DFT results

According to PET-MAD-S 1.6 (machine-learned potential), GaB2NP2 (P3m1, No. 156) has a GH of 130.3 GPa, a modulus of elasticity (Hill average) of 308.9 GPa, an elastic stiffness constant C11 of 362.9 GPa, an elastic stiffness constant C12 of 68.73 GPa, an elastic stiffness constant C13 of 50.64 GPa and an elastic stiffness constant C33 of 408.6 GPa. At the MS-B86bl level, ZrRu6P4 (P-6m2) shows an E_f of -0.7 eV atom⁻¹. According to r2SCAN+D3(BJ), N (Immm, No. 71) (remark: doubtful: two programs disagree under rev-vdW-DF2) has a cell length a of 3.499 Å and a c-axis lattice parameter of 4.797 Å. At the DFT-PBEsol level, La2Cu (R-3m, No. 166) shows a theoretical E_gap of 0.0 eV.